First-principles data

V_O + N near the interface of a-Al2O3 on bixbyite In2O3(001), 2.4 Å into the bixbyite In2O3 from interface 1; r2SCAN (remark: one site in one model; the defect moves or rebonds away from this site; includes a wider rearrangement of the stack; an unsure charge correction; the same calculation in HSE06 missed its lab check); +4/0 transition level above the VBM of bixbyite In2O3: 0.94 eV